Calculated properties

r2SCAN+rVV10 predicts that the etch step (*O)2Si(OH)2 + HCl(g) → (*O)2SiCl(OH) + H2O(g) (HCl replacing OH) on OH-terminated α-quartz SiO2(0001) (9.7 geminal silanols/nm²) (periodic surface cell, 1.44 nm² in area) has a zero-point energy contribution to the adsorption energy prior to reaction of 0.05 eV and a ZPE(separated products) − ZPE(separated reactants) of 0.03 eV.
r2SCAN+rVV10 predicts that the etch step F2(g) → F (on a further Si) + F (on its neighbour Ge and a further Si), with the surface's Ge-Si parted (the first reaction of F2 near the Si-Ge back bond of (*Ge)2SiF2; once the site has reacted with 1 F2; Ge in place of two of the site's Si neighbours) on Si(100)-(2×1) passivated with one F per dimer atom (two per dimer) (periodic surface cell, 1.18 nm² in area) has a zero-point energy contribution to the adsorption energy prior to reaction of 0.02 eV and a ZPVE correction to ΔE_rxn (product relative to separated reactants) of 0.05 eV.